r2SCAN on r2SCAN+rVV10 geometries predicts that a surface Cu atom (bonded to 8 Cu, and to Cl of the adsorbate; 0.1 Å above the adsorbate-free surface's top heavy atom) beside intact adsorbed SiMe3Cl on bare Cu(100) surface (θ = 0.99 nm⁻²) has a Bader effective charge of copper in the ground state of 0.10 e and a q_Bader(Cu) with the core hole (hole charge included) of 0.58 e.

r²SCAN gives a copper interstitial defect in cubic ruthenium monosilicide (RuSi) (space group Pm-3m) a QTAIM atomic charge q(Cu) of -0.85 e, a Cu magnetic moment of 0 μ_B, an Ω_rel of 22.3 Å^3, a minimum Cu-Si distance of 2.06 Å and a minimum Cu-Ru distance of 2.29 Å.

r²SCAN predicts that Cl on O's site next to interstitial H in Cu2O (space group Pn-3m) (charge 0, atom: Cu with 1 O at 1.96 Å, 1 Cl at 2.19 Å and 2 Cu at 2.41 to 2.52 Å, part of the defect) has a ground-state partial charge on copper from Bader analysis of 0.43 e and a Cu Bader charge variation ΔQ with respect to the perfect lattice of -0.12 e.

r²SCAN predicts that Hf on Si's site next to interstitial Cu in alpha-quartz SiO2 (space group P3221) (charge +1, atom: Cu with 4 O at 2.05 to 2.14 Å, part of the defect) has a ground-state partial charge on copper from Bader analysis of 0.73 e.